baddeleyite-type hafnium oxide, complex formed by calcium on the hafnium site and a hydrogen interstitial defect by HSE (remark: the host may rearrange around Ca_Hf–H_i(+1)) -> metastable (+/0) CTL above the VBM 1.13 eV, metastable (+/0) CTL below the CBM 4.56 eV
monoclinic ZrO2 (P21/c), C on O's site next to Nb on Zr's site by r²SCAN (remark: C_O–Nb_Zr(+7) may not be converged) -> metastable (7+/6+) CTL above the VBM 2.02 eV
zinc-blende ZnS (F-43m), hydrogen interstitial defect by r²SCAN -> metastable (+/0) CTL above the VBM 2.16 eV, metastable (0/−) CTL above the VBM 1.24 eV
ordered Hf0.5Zr0.5O2 (Pc), complex formed by lanthanum on the hafnium site and silicon on the hafnium site, ordered mixed crystal by r²SCAN (remark: some electrons of La_Hf–Si_Hf(-3) may be the host's own) -> metastable (2−/3−) CTL above the VBM 4.46 eV
alpha-Al2O3 (R-3c), Ge on Al's site next to a vacancy of O by HSE (remark: Ge_Al–v_O can rearrange into a lower defect) -> metastable (3+/2+) CTL above the VBM 2.41 eV, metastable (3+/2+) CTL below the CBM 5.70 eV, metastable (2+/+) CTL above the VBM 2.25 eV, metastable (2+/+) CTL below the CBM 5.86 eV
bixbyite indium oxide (Ia-3), complex formed by carbon on the oxygen site and silicon on the indium site by HSE (remark: the host may rearrange around C_O–Si_In(+7); C_O–Si_In(+7) may not be converged) -> metastable (7+/6+) CTL above the VBM 1.36 eV, metastable (7+/6+) CTL below the CBM 1.25 eV
hafnium silicate (I4_1/amd), complex formed by aluminum on the silicon site and phosphorus on the silicon site by r²SCAN (remark: Al_Si–P_Si(-4) has rearranged away from the named sites; some electrons of Al_Si–P_Si(-4) may be the host's own) -> metastable (3−/4−) CTL above the VBM 5.24 eV
quartz (silica) (P3_221), complex formed by hafnium on the silicon site and the silicon vacancy by HSE (remark: Hf_Si–v_Si(-4) can rearrange into a lower defect; Hf_Si–v_Si(-4) has rearranged away from the named sites; Hf_Si–v_Si(-4) may not be converged; Hf_Si–v_Si can rearrange into a lower defect) -> metastable (3−/4−) CTL above the VBM 5.79 eV, metastable (3−/4−) CTL below the CBM 2.00 eV